Simulation summary

Within GGA-PBEsol, RuCu (P-6m2, #187) is found to have a ρ_calc of 10.82 g/cm^3, an average nearest-neighbour interatomic distance of 2.605 Å, a lattice parameter along the a axis of 2.605 Å, a unit cell dimension c of 4.298 Å and an average distance from the Ru site to its 12 nearest neighbors of 2.614 Å.

tantalum (Im-3m, #229) (+0.5% (001) biaxial strain) was studied in GGA-PBEsol, where its ρ_calc equals 16.94 g/cm^3, its average nearest-neighbour interatomic distance equals 2.846 Å, its shortest Ta–X distance (X in the first shell) equals 2.846 Å, its distance from Ta to its farthest first-shell neighbor equals 2.846 Å and its lattice strain Δd/d0 of the (001) planes equals -0.593 %. In the lab, unstrained Ta (Im-3m) shows a density of 16600 kg/m³ (at STP).

Within GGA-PBEsol, rock-salt BaS (Fm-3m) is found to have a ρ_calc of 4.409 g/cm^3, an average nearest-neighbour interatomic distance of 3.171 Å, a lattice parameter along the a axis of 6.343 Å and an average distance from the Ba site to its 6 nearest neighbors of 3.171 Å. Experiment gives BaS (Fm-3m) a density of 4.3 g/cm³ (cubic, 293 K) and a = 6.39 Å (rock salt).

zinc selenide (uniaxially strained by -1.6% along [001]) was studied in GGA-PBEsol, where its ρ_calc equals 5.393 g/cm^3, its average nearest-neighbour interatomic distance equals 2.435 Å, its shortest Zn–X distance (X in the first shell) equals 2.435 Å, its distance from Zn to its farthest first-shell neighbor equals 2.435 Å and its mean strain normal to the load axis equals 0.609 %. When unstrained ZnSe (F-43m) is measured, the density is 5.263 g/cm³.

Within GGA-PBEsol, WNbC₂ (Imm2, #44) is found to have a ρ_calc of 11.59 g/cm^3, an average nearest-neighbour interatomic distance of 2.189 Å, a lattice parameter along the a axis of 2.948 Å, a b lattice parameter of 5.699 Å, a unit cell dimension c of 5.132 Å and an average distance from the Nb site to its 6 nearest neighbors of 2.234 Å.

BeZnSe₂ (P3m1, #156) was studied in GGA-PBEsol, where its ρ_calc equals 4.926 g/cm^3, its average nearest-neighbour interatomic distance equals 2.281 Å, its lattice parameter along the a axis equals 3.794 Å, its unit cell dimension c equals 6.283 Å and its average distance from the Be site to its 4 nearest neighbors equals 2.276 Å.

MgCNi₃ (Pm-3m, #221) (-3.6% (001) biaxial strain) was studied in GGA-PBEsol, where its ρ_calc equals 6.897 g/cm^3, its average nearest-neighbour interatomic distance equals 1.992 Å, its shortest Mg–X distance (X in the first shell) equals 2.571 Å, its distance from Mg to its farthest first-shell neighbor equals 2.654 Å and its lattice strain Δd/d0 of the (001) planes equals 2.530 %.

Within r²SCAN, SnSiO₄ (I-4, #82) is found to have a ρ_calc of 3.263 g/cm^3, an average nearest-neighbour interatomic distance of 1.677 Å, a lattice parameter along the a axis of 5.251 Å, a unit cell dimension c of 7.780 Å and an average distance from the Sn site to its 4 nearest neighbors of 1.936 Å.